DFT-r2SCAN predicts that ZnSiN₂ (R3m) has an effective mass of electrons of 0.25 m_e.

PET-OMat-S (machine-learned potential) gives In6AsSb5 (P3m1) an E_form of -0.12 eV atom⁻¹.

DFT-r2SCAN predicts that CoB (Cmcm) (remark: without LO-TO splitting) has a highest phonon wavenumber at q = 0 (without LO–TO splitting) of 711 cm⁻¹.

PET-OMAD-S (machine-learned potential) gives BiTaTe₄ (P6̄m2) (remark: doubtful: it includes the strain energy of another functional's geometry) an E_form of -0.11 eV atom⁻¹.

DFT-PBEsol gives W₂NbCN₂ (Cm) (Cm ordered phase, 67% dissimilar pairs) a calculated VBM–CBM gap of 0.00 eV.

DFT (LDA) gives B₂AsSb (P4̄m2) ((001)-plane biaxial strain: +2%) an E(ε) − E(0) of 9.514 meV/atom and a mean in-plane stress σ_∥ (positive = tensile) of 4.821 GPa.

SevenNet-0 (machine-learned potential) predicts that Ta₃Mo₂VC₆ (Pm) ((100)-plane biaxial strain: -1.5%) has an atomic volume of 10.6 Å^3/atom.

GFN1-xTB (tight binding) predicts that Ti₃NbC₄ (P4̄3m) (+1% [110] uniaxial strain) has an atomic volume of 12.0 Å^3/atom.

MEAM (force field) predicts that Fe₃Co₅ (Pmm2) ((010)-plane biaxial strain: -0.8%) has an atomic volume of 11.3 Å^3/atom.

DFT-PBE gives MgZnSe₂ (P3m1) (P3m1 ordered phase, 12% dissimilar pairs) a ρ of 4.085 g/cm3, a mean nearest-neighbor separation of 2.520 Å, an a of 4.137 Å and a c of 27.16 Å.

DFT-PBEsol predicts that In₄Ga₂P₃Sb₃ (P3m1) has an E_form of -0.13 eV atom⁻¹.

DFT-PBEsol predicts that TaNbO5 (Pm) (-2% biaxial strain in the (001) plane) (remark: doubtful) has an effective mass of electrons of 0.72 m_e.

DFT (LDA) gives Zr₃Ti₃Hg₂ (R32) ((101̄0)-plane biaxial strain: -1%) a c of 9.085 Å, a ρ of 9.303 g/cm3, a mean nearest-neighbor separation of 2.695 Å, a minimum first-shell coordination distance d_min of Zr of 2.626 Å, a maximum distance from Zr to its first-shell neighbors of 3.303 Å and a perpendicular strain ε_⊥ along the (101̄0) normal of 0.876 %.

DFT (LDA) predicts that ScZrCo₂In (Cmmm) (at 5 GPa) has a mean density of states in a window of roughly ±0.2 eV centred on E_F of 0.937 states/eV per atom.

PBE+U gives KNaFe₂F₇ (Imm2) a total magnetic moment per atom of 0.09 Bohr magnetons per atom.

DFT-r2SCAN gives Hg₂Cd₂S₃Se (P3m1) ((112̄0)-plane biaxial strain: -0.5%) an E(ε) − E(0) of 0.363 meV/atom and a mean in-plane stress σ_∥ (positive = tensile) of -0.360 GPa.

DFT-PBE gives EuFe2PAs (I4mm) (-0.8% uniaxial strain along [100]) a total magnetic moment per atom of 1.36 Bohr magnetons per atom.

DFT-PBEsol gives BaCa₇Zn₄S₁₂ (Pm) a reciprocal of the direction-averaged inverse hole effective mass of 0.700 m_e.

PET-OMat-S (machine-learned potential) predicts that TaWCo6 (P-6m2) (-2% uniaxial strain along [0001]) has an E(ε) − E(0) of 5.906 meV/atom and a tension-positive uniaxial stress of -8.234 GPa.

DFT-PBEsol predicts that Zr₂V₂WRe (C2/m) (shear strain of +1.5% between the [010] and [100] directions) has a mean density of states in a window of roughly ±0.2 eV centred on E_F of 0.802 states/eV per atom, an E(ε) − E(0) of 0.826 meV/atom and a tangential stress of 1.064 GPa.

DFT-PBE predicts that HfZrTa₂O₈ (Pm) has a mean density of states in a window of roughly ±0.4 eV centred on E_F of 0.389 states/eV per atom.

PET-OMat-S (machine-learned potential) gives Zr3Ge3N8 (R3) an E_form of -0.67 eV atom⁻¹.

optB88-vdW gives Sb₂Te₃ (Pnma) (remark: doubtful) a reciprocal of the direction-averaged inverse hole effective mass of 0.970 m_e. Experimentally, Sb2Te3 (R-3m) has a hole mass of 0.34 m_e (lower valence band, pocket principal axis m2).

DFT-PBEsol gives Mg₂CdZn₂S₅ (Imm2) an atomic volume of 21.6 Å^3/atom.